Computed values

amorphous Al2O3 with 7.2 F per nm², surface F atom (bonded to 2 Al; 2.4 Å below the adsorbate-free surface's top heavy atom) beside intact adsorbed BCl3, coverage 0.90 per nm²; PBEsol ΔSCF on r²SCAN+rVV10 geometries (remark: its lab check passed, but had no case like this; one small patch, and a learned potential made the glass; the surface is metastable, as it has a lower form; partly dissociated, with a bond stretched by over 18%; at best metastable, as a reacted form is lower; a bond of the surface opens); F 1s core-level binding energy (CLBE, from the surface's pre-adsorption vacuum level, aligned to one measured peak) 692.91 eV